First-principles data

Compound, Space group, System, Method, Remark, Result
Ta4Mo2C3, P3m1, -, r2SCAN, -, formation energy -0.54 eV atom⁻¹
GaAlPAs, Pmm2, -, GW (G₀W₀@r2SCAN), -, calculated Eg (direct) 2.248 eV
MnSi6, Cmcm, -, r2SCAN, -, formation energy 0.43 eV atom⁻¹
FeRhPd2, P4/mmm, with the lattice vectors of FeRhNi2, PBEsol, -, longitudinal sound velocity vl (polycrystalline) 7.230 km s⁻¹; polycrystalline shear wave velocity 3.558 km s⁻¹; θD from the mean sound velocity 526.2 K
Pb3HgTe4, P4/mmm, under 6 GPa, r2SCAN, doubtful: two programs disagree under PBEsol, 589 nm refractive index 4.665
SbAl4PAs4, Imm2, under 2 GPa, mBEEF, -, DOS within ~0.2 eV of EF 0.213 states/eV per atom
In2Pd6B, Fm-3m, -, PBEsol, -, density ρ 10.93 g/cm3; average nearest-neighbor distance ⟨dNN⟩ 2.247 Å; lattice constant a 8.113 Å; average distance from the In site to its 12 nearest neighbors 2.869 Å
NbSn2, Fddd, with the lattice vectors of WSn2, optB88-vdW, -, DOS within ~0.4 eV of EF 0.522 states/eV per atom
CSe2 (carbon diselenide), Pbcn, under 4 GPa, r2SCAN+rVV10, -, cell volume per atom 22.6 Å^3/atom
NbSnAs, P4/nmm, -, PBEsol, -, DOS within ~0.2 eV of EF 0.371 states/eV per atom; GH 40.29 GPa; VRH Young's modulus 109.5 GPa; elastic constant C11 210.7 GPa; elastic constant C12 111.4 GPa; elastic constant C13 63.04 GPa
Ta2CrFeRu2, C2/m, -, PBEsol, -, DOS within ~0.2 eV of EF 1.035 states/eV per atom; spin polarization around the Fermi energy -13.03 %; highest spin magnetic moment among all atomic sites 1.287 μB
In4AlN4Sb, R3m, under biaxial strain of +1% in the (0001) plane, SOGGA, -, DOS within ~0.2 eV of EF 0.153 states/eV per atom
Ta2Ag3, I4/mmm, -, revTPSS, -, DOS within ~0.2 eV of EF 0.783 states/eV per atom
Au5Ag4Sb, P3m1, under 4 GPa, PBEsol, -, cell volume per atom 19.2 Å^3/atom
Sn4Si7C, Pm, +2% biaxial strain in the (010) plane, r2SCAN, -, DOS within ~0.4 eV of EF 0.125 states/eV per atom; strain energy Es 8.609 meV/atom; avg. in-plane stress (+ = tension) 3.117 GPa
GaAl2As3, P3m1, -, PBEsol, -, cell volume per atom 22.8 Å^3/atom
CdZn5S6, R3, +1.5% uniaxial strain parallel to [11-20], Stillinger-Weber (force field), -, cell volume per atom 20.7 Å^3/atom
La2Mo2Al2C, C2/m, on the lattice of La2Fe2Al2C, PBEsol, -, DOS within ~0.2 eV of EF 0.834 states/eV per atom
TiTe, P-6m2, -, OFR2, -, DOS within ~0.2 eV of EF 0.314 states/eV per atom; mean magnitude of the group velocity on the Fermi surface 1.991 10⁵ m/s
CoPSe (cobalt phosphoselenide), P21/c, under 3 GPa, HSE06, -, calculated energy gap 0.92 eV
Ba3GaO4F, I4/mcm, -, r2SCAN, -, formation energy -3.00 eV atom⁻¹
TiCoIrPt, P4222, -, N12, -, DOS within ~0.4 eV of EF 1.100 states/eV per atom; spin polarization around the Fermi energy -40.98 %; highest spin magnetic moment among all atomic sites 1.359 μB
NiZrGeAs, P4/nmm, under 4 GPa, TASK, "doubtful: the run may have ended in a false, metastable or unconverged electronic or spin state", DOS within ~0.2 eV of EF 0.599 states/eV per atom; spin polarization around the Fermi energy -43.35 %; highest spin magnetic moment among all atomic sites 0.228 μB
XeC2O4F2, C2/m, under 6 GPa, HSE06+D3(BJ), doubtful, reciprocal of the direction-averaged inverse hole effective mass 2.659 m_0
Sc5HfAu4, P4/mmm, -, AM05, doubtful: it includes the strain energy of another functional's geometry, formation energy -0.61 eV atom⁻¹
Ga4NAs2Sb, R3m, -, MACE-MPA-0 (machine-learned potential), -, cell volume per atom 22.0 Å^3/atom
Bi2AlSbTe6, Pm, -, HSE06, -, calculated energy gap 0.44 eV
ScAgZn6, Amm2, -, PET-OMat-S (machine-learned potential), -, GH 14.74 GPa; VRH Young's modulus 41.45 GPa; largest normal-mode wavenumber at the simulation cell's Brillouin-zone center 256.3 cm⁻¹; ΔE relative to the P4/mmm configuration 29.35 meV/atom; Poisson's ratio (Hill) 0.406; longitudinal sound velocity vl (polycrystalline) 3.667 km s⁻¹
V2Pt3S4Se6, P3m1, "+1.5% biaxial strain in the (0001) plane, other dimensions held", r2SCAN+D3(BJ), -, magnetization M 0.16 Bohr magnetons per atom
Cs3MnCl5, I4/mcm, -, PET-OMat-S (machine-learned potential), -, formation energy -1.91 eV atom⁻¹
ScAgCd2, Fm-3m, -, r2SCAN, -, elastic constant C44 58.45 GPa; Poisson's ratio (Hill) 0.353
ScAsSeTe2, R-3m, -, LDA, doubtful: it includes the strain energy of another functional's geometry, formation energy -0.74 eV atom⁻¹